Computed values

Calculations on CaAl2TiO6 (space group R-3) with HSE06 (remark: doubtful) yield a reciprocal of the direction-averaged inverse hole effective mass of 1.008 m0. Calculations on Sr₃S₂Se (space group No. 164) with TASK yield a reciprocal of the direction-averaged inverse hole effective mass of 0.689 m0. Calculations on cesium rubidium zinc phosphide (CsRbZn₂P₂) (space group No. 164) with mTASK yield a reciprocal of the direction-averaged inverse hole effective mass of 0.264 m0. With r2SCAN+rVV10, we obtain for ZrTi2Se3H3I3 (space group Cm) a reciprocal of the direction-averaged inverse hole effective mass of 0.970 m0. With PBEsol, we obtain for vacancy-ordered double perovskite cesium zirconium bromide (remark: doubtful) a reciprocal of the direction-averaged inverse hole effective mass of 1.223 m0. Calculations on cesium potassium magnesium arsenide (CsKMg₂As₂) (space group No. 99) with r2SCAN yield a reciprocal of the direction-averaged inverse hole effective mass of 0.654 m0. With rev-vdW-DF2, we obtain for Sr2ZnPbS4 (space group P2/m) a reciprocal of the direction-averaged inverse hole effective mass of 0.678 m0. With r2SCAN, we obtain for AgPbAsO4 (space group P-1) a reciprocal of the direction-averaged inverse hole effective mass of 2.371 m0. Calculations on Zn₇S₄Te₃ (space group No. 160) with r2SCAN yield a reciprocal of the direction-averaged inverse hole effective mass of 0.313 m0. With GLLB-SC, we obtain for beryllium mercury zinc telluride (BeHgZnTe₃) (space group No. 44) a reciprocal of the direction-averaged inverse hole effective mass of 0.199 m0. With r2SCAN+D3(BJ), we obtain for BiSb₃S₄Se₂ (space group No. 8) a reciprocal of the direction-averaged inverse hole effective mass of 0.764 m0 and a Γ-point frequency of the computational cell's topmost phonon branch of 278.7 cm^-1. With r2SCAN, we obtain for Cd5S3SeTe (space group Imm2) (remark: doubtful) a reciprocal of the direction-averaged inverse hole effective mass of 0.610 m0. Calculations on ordered Ga₀.₈Al₀.₂P (space group No. 82) with PBEsol yield a reciprocal of the direction-averaged inverse hole effective mass of 0.236 m0, a shear modulus (VRH average) of 51.34 GPa, a Young's modulus (Voigt–Reuss–Hill average) of 128.3 GPa, a C11 of 143.7 GPa and a C12 of 50.86 GPa. With TASK, we obtain for CdZnSi₂As₄ (space group No. 82) a reciprocal of the direction-averaged inverse hole effective mass of 0.249 m0. Calculations on rubidium mercury selenide (Rb₂HgSe₂) (space group No. 139) with LDA yield a reciprocal of the direction-averaged inverse hole effective mass of 0.972 m0. With r2SCAN+D3(BJ), we obtain for magnesium niobium oxide (Mg₄Nb₂O₉) (space group No. 176) (remark: doubtful) a reciprocal of the direction-averaged inverse hole effective mass of 1.945 m0. Calculations on Ba₂Sr₂Ti₂Se₇S (space group No. 1) with PBEsol yield a reciprocal of the direction-averaged inverse hole effective mass of 0.909 m0, a shear modulus (VRH average) of 12.91 GPa, a Young's modulus (Voigt–Reuss–Hill average) of 34.16 GPa, a Γ-point frequency of the computational cell's topmost phonon branch of 441.6 cm^-1, an enthalpy of mixing ΔH_mix from the P21/m end members BaSrTiS₄ and BaSrTiSe₄ of -1.802 meV/atom and a Poisson's ratio (Voigt–Reuss–Hill average) of 0.323. With MGGAC, we obtain for rubidium gold hydride (Rb₂AuH₅) (space group No. 107) (remark: doubtful) a reciprocal of the direction-averaged inverse hole effective mass of 2.753 m0. With SOGGA, we obtain for cesium zinc bismuth bromide (CsZnBiBr₆) (space group No. 149) (remark: doubtful) a reciprocal of the direction-averaged inverse hole effective mass of 5.492 m0. Calculations on calcium tin nitride (CaSnN₂) (space group No. 122) with mBJ yield a reciprocal of the direction-averaged inverse hole effective mass of 1.706 m0. Calculations on CsSrTlCl6 (space group P312) with r2SCAN (remark: doubtful) yield a reciprocal of the direction-averaged inverse hole effective mass of 5.964 m0. Calculations on magnesium hafnium selenide (MgHfSe₃) (space group No. 148) with PBEsol+SOC yield a reciprocal of the direction-averaged inverse hole effective mass of 0.330 m0. Calculations on BaSe₂S (space group No. 9) with PBEsol yield a reciprocal of the direction-averaged inverse hole effective mass of 0.712 m0, a shear modulus (VRH average) of 9.84 GPa, a Young's modulus (Voigt–Reuss–Hill average) of 25.08 GPa, a Poisson's ratio (Voigt–Reuss–Hill average) of 0.275 and a v_L (polycrystal) of 2.675 km s⁻¹. With PBEsol, we obtain for calcium zirconium hafnium oxide (CaZrHf₂O₇) (space group No. 5) (remark: doubtful) a reciprocal of the direction-averaged inverse hole effective mass of 2.408 m0. With BEEF-vdW, we obtain for the Li-Nb-Ir-Tl compound LiNbIrTl (space group No. 216) a reciprocal of the direction-averaged inverse hole effective mass of 0.273 m0. With mBJ, we obtain for perovskite potassium magnesium fluoride (remark: doubtful) a reciprocal of the direction-averaged inverse hole effective mass of 3.711 m0. Calculations on cesium silver arsenide (Cs₂AgAs) (space group No. 63) with PBEsol yield a reciprocal of the direction-averaged inverse hole effective mass of 0.979 m0, a shear modulus (VRH average) of 7.09 GPa, a Young's modulus (Voigt–Reuss–Hill average) of 18.83 GPa, a Poisson's ratio (Voigt–Reuss–Hill average) of 0.329 and a v_L (polycrystal) of 2.286 km s⁻¹. Calculations on Cs₃SbS₃ (space group No. 160) with PBEsol yield a reciprocal of the direction-averaged inverse hole effective mass of 2.192 m0, a shear modulus (VRH average) of 4.48 GPa, a Young's modulus (Voigt–Reuss–Hill average) of 12.00 GPa, a C11 of 15.97 GPa and a C12 of 4.98 GPa. Calculations on scandium yttrium sulfide (ScYS₃) (space group No. 161) with r2SCAN+D3(BJ)-ATM yield a reciprocal of the direction-averaged inverse hole effective mass of 0.568 m0. Calculations on SrCa₂NAs (space group No. 123) with LDA (remark: doubtful: the gap is so narrow that the bands may be inverted) yield a reciprocal of the direction-averaged inverse hole effective mass of 0.108 m0. Calculations on Na2AuH5 (space group I4mm) with PBEsol yield a reciprocal of the direction-averaged inverse hole effective mass of 0.568 m0, a shear modulus (VRH average) of 12.65 GPa, a Young's modulus (Voigt–Reuss–Hill average) of 31.51 GPa, a C11 of 37.01 GPa and a C12 of 12.14 GPa. Calculations on HgZnSTe (space group No. 24) with r2SCAN+SOC yield a reciprocal of the direction-averaged inverse hole effective mass of 0.156 m0.